First-principles data

Crystal & Space group & Functional & Remark & Energy of mixing from YSc5N6 and YAl5N6 in the P2/m structure [meV/atom] \\
\hline
YSc$_{2}$Al$_{3}$N$_{6}$ & P2/m & r2SCAN & doubtful: the cell and its end members may not have kept one structure & 164.7 \\